Relaxed structures from a DFT study of the recoil ejection of H from the surface of initially bare Ge(100), with buckled dimers (p(2×2)), then modified (added HCl: 4.7 per nm²)

They can include metastable forms, forms that only their symmetry keeps from distorting, and reference structures, such as a clean host or a free molecule. Many lattices were held, and may come from another functional. Learned potentials proposed many of the starting structures, and made any amorphous part.

A slab (6 Cl, 56 Ge and 22 H atoms), relaxed in PBEsol with the first 32 atoms held:
84
Lattice="11.3135 0 0 0 11.3135 0 0 0 25.3" pbc="T T F"
H 3.683 0.842 2.007
H 9.322 0.855 2
H 4.815 1.974 2.007
H 10.459 1.992 2
H 0.855 3.665 2
H 6.498 3.683 2.007
H 1.992 4.802 2
H 7.63 4.815 2.007
H 3.665 6.511 2
H 9.34 6.498 2.007
H 4.802 7.649 2
H 10.472 7.63 2.007
H 0.842 9.34 2.007
H 6.511 9.322 2
H 1.974 10.472 2.007
H 7.649 10.459 2
Ge 2.828 0 2.938
Ge 8.485 0 2.938
Ge 0 2.828 2.938
Ge 5.657 2.828 2.938
Ge 2.828 5.657 2.938
Ge 8.485 5.657 2.938
Ge 0 8.485 2.938
Ge 5.657 8.485 2.938
Ge 1.414 1.414 4.353
Ge 7.071 1.414 4.353
Ge 4.243 4.243 4.353
Ge 9.899 4.243 4.353
Ge 1.414 7.071 4.353
Ge 7.071 7.071 4.353
Ge 4.243 9.899 4.353
Ge 9.899 9.899 4.353
Ge 5.665 0.008 5.775
Ge 2.822 2.839 5.763
Ge 8.5 2.825 5.771
Ge 11.308 5.643 5.774
Ge 5.652 5.674 5.775
Ge 2.832 8.473 5.774
Ge 8.465 8.497 5.763
Ge 11.312 11.307 5.775
Ge 4.258 1.448 7.166
Ge 9.907 1.414 7.215
Ge 1.408 4.228 7.212
Ge 7.103 4.273 7.167
Ge 9.853 7.049 7.158
Ge 4.241 7.071 7.229
Ge 1.393 9.867 7.179
Ge 7.081 9.915 7.218
Ge 2.848 11.303 8.519
Ge 5.695 2.879 8.568
Ge 2.829 5.622 8.644
Ge 11.267 8.422 8.568
Ge 5.694 8.479 8.649
Ge 0.026 2.789 8.669
Ge 8.492 5.652 8.653
Ge 8.53 11.297 8.67
Ge 7.017 1.399 10.014
Ge 9.989 4.296 10.048
Ge 1.383 7.056 10.014
Ge 4.221 9.92 10.028
Ge 1.458 1.308 10.056
Ge 4.281 4.227 10.062
Ge 7.068 7.039 10.098
Ge 9.985 9.868 10.076
H 4.128 7.142 11.119
Ge 2.302 8.977 11.234
Ge 5.114 0.517 11.301
Ge 3.335 2.314 11.281
Ge 8.498 2.834 11.318
Ge 5.233 6.051 11.361
Ge 8.216 8.784 11.364
Ge 0.557 10.754 11.365
Ge 0.128 5.599 11.503
H 7.144 9.883 11.675
H 1.112 4.611 12.185
H 10.601 6.388 12.535
Cl 9.715 1.524 12.587
Cl 7.387 3.984 12.807
H 5.41 5.874 12.88
H 0.328 10.995 12.878
Cl 8.863 8.139 13.349
Cl 2.726 8.455 13.322
Cl 5.618 0.08 13.375
Cl 2.855 2.794 13.359

A slab (6 Cl, 56 Ge and 22 H atoms), relaxed in RPBE with the first 32 atoms held:
84
Lattice="11.3135 0 0 0 11.3135 0 0 0 25.3" pbc="T T F"
H 3.683 0.842 2.007
H 9.322 0.855 2
H 4.815 1.974 2.007
H 10.459 1.992 2
H 0.855 3.665 2
H 6.498 3.683 2.007
H 1.992 4.802 2
H 7.63 4.815 2.007
H 3.665 6.511 2
H 9.34 6.498 2.007
H 4.802 7.649 2
H 10.472 7.63 2.007
H 0.842 9.34 2.007
H 6.511 9.322 2
H 1.974 10.472 2.007
H 7.649 10.459 2
Ge 2.828 0 2.938
Ge 8.485 0 2.938
Ge 0 2.828 2.938
Ge 5.657 2.828 2.938
Ge 2.828 5.657 2.938
Ge 8.485 5.657 2.938
Ge 0 8.485 2.938
Ge 5.657 8.485 2.938
Ge 1.414 1.414 4.353
Ge 7.071 1.414 4.353
Ge 4.243 4.243 4.353
Ge 9.899 4.243 4.353
Ge 1.414 7.071 4.353
Ge 7.071 7.071 4.353
Ge 4.243 9.899 4.353
Ge 9.899 9.899 4.353
Ge 5.668 0.006 5.829
Ge 2.828 2.833 5.823
Ge 8.506 2.818 5.829
Ge 11.31 5.641 5.829
Ge 5.656 5.668 5.833
Ge 2.837 8.469 5.828
Ge 8.466 8.497 5.826
Ge 0.001 11.305 5.83
Ge 4.268 1.442 7.28
Ge 9.912 1.409 7.334
Ge 1.404 4.22 7.319
Ge 7.104 4.26 7.279
Ge 9.859 7.047 7.269
Ge 4.244 7.069 7.339
Ge 1.401 9.868 7.281
Ge 7.082 9.922 7.335
Ge 11.268 8.431 8.722
Ge 2.847 11.306 8.687
Ge 0.025 2.788 8.846
Ge 5.7 2.873 8.75
Ge 2.821 5.62 8.797
Ge 8.497 5.641 8.811
Ge 5.691 8.486 8.816
Ge 8.523 11.31 8.852
Ge 1.372 7.054 10.217
Ge 1.463 1.305 10.284
Ge 7.025 1.414 10.279
Ge 4.269 4.227 10.275
Ge 9.977 4.286 10.285
Ge 7.072 7.035 10.301
Ge 4.22 9.931 10.253
Ge 9.984 9.864 10.292
H 4.141 7.14 11.345
Ge 2.309 8.954 11.51
Ge 5.125 0.509 11.612
Ge 3.329 2.325 11.583
Ge 5.234 6.052 11.612
Ge 8.224 8.767 11.642
Ge 0.554 10.748 11.635
Ge 8.501 2.847 11.683
Ge 0.123 5.603 11.764
H 7.143 9.869 11.882
H 1.11 4.627 12.457
H 10.621 6.381 12.824
Cl 9.703 1.597 13.057
H 5.372 5.916 13.144
Cl 7.411 4.029 13.201
H 0.321 10.99 13.15
Cl 2.7 8.412 13.635
Cl 5.616 0.064 13.718
Cl 2.849 2.804 13.694
Cl 8.783 8.214 13.709
